Crystal  Space group  System  Theory  Electronic density of states near the Fermi level (within about 0.2 eV) [states/eV per atom]  Strain energy per atom [meV/atom]  Axial stress under uniaxial loading (tensile positive) [GPa]
VWB4  No. 47  ε_[100] = +1%, uniaxial  HISS+SOC  0.283  1.602  6.252